Simulation summary

## BaCu2 [Cmmm]
HSEsol results
near-Fermi-level density of states (DOS, window half-width ≈ 0.4 eV): 0.361 states/eV per atom

## Sr2Ag4AlPbGe2 [C2]
vdW-DF3-opt2 results
near-Fermi-level density of states (DOS, window half-width ≈ 0.4 eV): 0.362 states/eV per atom